DFT results

HSE06 at r²SCAN's lattice predicts that La on Zr's site next to N on O's site in monoclinic ZrO2 (space group P21/c) (charge 0, at a 4-fold site of O, C1 symmetry, local vibrational mode: the only one, mainly a stretch of O-N) (remark: its lab check passed, but had no case like this; may lie within the host's longitudinal optical band) has a harmonic vibrational frequency of 895 1/cm. GGA-PBEsol gives the band of the antisymmetric deformation of CH3 bonded to C (mixed with the scissor of CH2 bonded to two C; 2 modes per cell) at the reacting site after the step O-H* + Si(nPr)Cl3 → O-Si(nPr)Cl2* + HCl on hydroxylated (-111) surface of monoclinic HfO2 with 2.3 terminal OH/nm² and 2.3 bridging OH/nm² (1.3 nm² surface cell) (remark: such values missed their lab check in r2SCAN+rVV10; the product may have lower forms) a harmonic freq. (intensity-weighted avg.) of 1422 1/cm.